Crystal, Symmetry, Case, Theory, Remark, Result, experiment
ordered W0.5Mo0.5N, P3m1, P3m1 order with 12% unlike pairs, PBEsol, -, V/N 10 Å^3/atom, -
rock-salt RbBr, Fm-3m, -2% uniaxial strain along [001], GW (G0W0 from PBE), -, calculated VBM–CBM gap 6.8 eV, unstrained RbBr (Fm-3m): band gap = 7.7 eV (single crystal)
Cd2Al, I4/mmm, -, r2SCAN, without LO-TO splitting, maximum zone-center phonon frequency (no LO-TO splitting) 273 cm⁻¹, -
Cd6Mg2S3Se5, Cm, "+2% biaxial strain in the (001) plane, other dimensions held", MACE-MPA-0 (machine-learned potential), -, strain-induced change in total energy 6.533 meV/atom; mean in-plane stress σ∥ (positive = tensile) 1.800 GPa, -
ordered Al0.8In0.2N, R-3m, -, PET-OMat-S (machine-learned potential), -, minimum optical phonon frequency ω_min at the Γ point (imaginary modes negative) 114.1 cm⁻¹, -
TaScO4, I41/a, -, r2SCAN, -, calculated VBM–CBM gap 4.3 eV, -
Hg3Cd3S3TeSe2, P31m, -, Stillinger-Weber (force field), -, V/N 27 Å^3/atom, -
ZrHfSi2O8, Amm2, at 3 GPa, PBE+D3(BJ), -, lattice constant a 3.596 Å; b lattice parameter 6.053 Å; lattice parameter c 11.59 Å; volumetric mass density 5.978 g/cm3; average nearest-neighbor distance 1.861 Å; minimum first-shell distance around O 1.720 Å, -
PbSi4C5, R3m, -, PBE, doubtful, εs 12, -
AlInMgO4, R3m, -0.8% biaxial strain in the (0001) plane, MACE-MPA-0 (machine-learned potential), -, strain-induced change in total energy 1.281 meV/atom; mean in-plane stress σ∥ (positive = tensile) -2.257 GPa, -
Be3Cd3SSe5, P3m1, -, PBEsol, -, bulk modulus 62 GPa, -
Sn2CGe, Cm, -, r2SCAN, -, density of electronic states g(E) within roughly 0.4 eV on either side of the Fermi level 0.123 states/eV per atom, -
Re2W, Fmmm, -, PET-OMat-S (machine-learned potential), without LO-TO splitting, maximum zone-center phonon frequency (no LO-TO splitting) 186 cm⁻¹, -
Nb2TiRe, P2/m, -, PBEsol, -, V/N 16 Å^3/atom, -
ZnSe, -, -, PBE0, -, calculated Eg (direct) 2.840 eV, band gap = 2.6 eV (cubic)
Zn2Be2S3Se, P3m1, -, PBE, -, electron effective mass m* 0.24 mₑ, -